hexagonal Ti4AlC2As (P-6m2, no. 187), V_Al⁰ defect, periodic cell with 32 atoms
functional: PBEsol
mean density of states in a window of roughly ±0.4 eV centred on EF: 0.587 states/eV per atom

cubic RbWO3 (Pm-3m, no. 221)
functional: r²SCAN+rVV10
mean density of states in a window of roughly ±0.4 eV centred on EF: 0.204 states/eV per atom

monoclinic TaNbC (Cm, no. 8), P_C defect (site 2 of 2), with 16.7% phosphorus
functional: PBEsol
mean density of states in a window of roughly ±0.4 eV centred on EF: 0.399 states/eV per atom

(010) monoclinic VCrH surface (Cm, no. 8), 4.3 Å thick
functional: PBE
remark: doubtful
extent of the slab's atomic coordinates along the surface normal: 2.728 Å
shortest interatomic distance: 1.779 Å

(100) orthorhombic GeSi5 surface (Imm2, no. 44), d_slab = 7.8 Å, hydrogen termination
functional: LAK
remark: doubtful: it includes the strain energy of another functional's geometry
surface energy referenced to the bulk and molecular H2: 0.068 J/m²

h-GaTe, nanosheet, layer count 2
functional: LDA
valence band maximum below the vacuum level: 4.9 eV
observed: GaTe (C2/m): ionisation energy = 4.95 eV

θ-Al2O3 (C2/m), (100) surface, 5.8 Å film
functional: PBE
average nearest-neighbour interatomic distance: 1.806 Å
extent of the slab's atomic coordinates along the surface normal: 3.947 Å
shortest interatomic distance: 1.788 Å

cubic Nb6AlIr (Pm-3, no. 200)
functional: r2SCAN
computed bandgap: 0.0 eV